Computed values

## LuAlO$_{3}$ (R32)
GGA-PBE results
remark: doubtful: it includes the strain energy of another functional's geometry
formation enthalpy: -3.0 eV atom⁻¹

## MgCd$_{2}$ZnO$_{4}$ (Amm2)
TPSS results
remark: doubtful: it includes the strain energy of another functional's geometry
formation enthalpy: -1.5 eV atom⁻¹

## W$_{3}$MoTe$_{8}$ (P$\bar{6}$m2)
rVV10 results
formation enthalpy: 0.0 eV atom⁻¹

## Ge$_{2}$BiSb$_{3}$S$_{8}$ (C222)
GGA-PBE results
remark: doubtful: it includes the strain energy of another functional's geometry
formation enthalpy: -0.2 eV atom⁻¹

## Co$_{2}$NiCu (Cm)
GGA-PBE results
remark: doubtful: it includes the strain energy of another functional's geometry
formation enthalpy: 0.2 eV atom⁻¹

## La3YTi4O12 (Im-3m)
GGA-PBEsol results
formation enthalpy: -3.3 eV atom⁻¹

## Sc$_{3}$FeBC$_{3}$ (Cm)
GGA-PBE results
formation enthalpy: -0.5 eV atom⁻¹

## Y$_{3}$In$_{2}$Al$_{3}$N$_{8}$ (Cm)
PET-OMAD-S (machine-learned potential) results
formation enthalpy: -1.0 eV atom⁻¹

## La$_{2}$TiFeO$_{6}$ (P4/mmm)
PW91 results
remark: doubtful: it includes the strain energy of another functional's geometry
formation enthalpy: -3.0 eV atom⁻¹

## WReS$_{3}$Se (P3m1)
PBE+D3(BJ) results
formation enthalpy: -0.6 eV atom⁻¹

## In$_{2}$Al$_{4}$N$_{5}$Sb (P3m1)
rev-vdW-DF2 results
formation enthalpy: -0.9 eV atom⁻¹

## SiSn (P3m1)
GGA-PBE results
formation enthalpy: 0.2 eV atom⁻¹